Simulation summary

We ran LDA on the (312) surface of Sc5Pd4Pt5ZnSn4 (I-4) and found that its E_surf is 1.4 J/m^2.

We ran r2SCAN on the (131) surface plane of monoclinic TaSr2Na3O6 (C2/m, #12) and found that its E_surf is 0.6 J/m^2.

When the (010) surface of Hf7AsO16 (P1) is calculated with r2SCAN (remark: may be polar), the E_surf is 1.4 J/m^2.

We ran r2SCAN+rVV10 on the (111) surface plane of cubic As2S3 (Ia-3, #206) and found that its E_surf is 0.3 J/m^2.

We ran r2SCAN on the (100) surface plane of orthorhombic Ti3Ca4O10 (Pmc21, #26) and found that its E_surf is 0.9 J/m^2.

We ran r2SCAN on the (110) surface plane of monoclinic Pb2Si2O7 (C2, #5) (remark: may be polar) and found that its E_surf is 0.8 J/m^2.

When the (21-30) surface plane of wurtzite CuI is calculated with r2SCAN, the E_surf is 0.1 J/m^2.

We ran r2SCAN on the (10-11) surface of Hf4CN (R-3m) and found that its E_surf is 2.4 J/m^2.

When the (111) surface of ZrInAl2 (P4/mmm) is calculated with r2SCAN, the E_surf is 0.7 J/m^2.

When the (010) surface of Ga3Al5Ge6SiAs9 (Cm) is calculated with r2SCAN, the E_surf is 0.8 J/m^2.

When the (21-2) surface plane of monoclinic Mg5Y (P21/m, #11) is calculated with r2SCAN, the E_surf is 0.9 J/m^2.

When the (430) surface plane of orthorhombic SiN (Pbca, #61) is calculated with r2SCAN, the E_surf is 2.2 J/m^2.

We ran r2SCAN+rVV10 on the (11-1) surface plane of monoclinic ordered OsAsTe0.5Se0.5 (P21, #4) (remark: may be polar) and found that its E_surf is 1.6 J/m^2.

When the (10-16) surface plane of hexagonal AlTa2HfB4 (P63/mmc, #194) is calculated with r2SCAN, the E_surf is 2.7 J/m^2.

We ran r2SCAN+rVV10 on the (001) surface of Al7BN8 (Cm) and found that its E_surf is 2.2 J/m^2.

We ran r2SCAN+rVV10 on the (0001) surface plane of trigonal ordered TaTe1.5S0.5 (P-3m1, #164) and found that its E_surf is 0.2 J/m^2.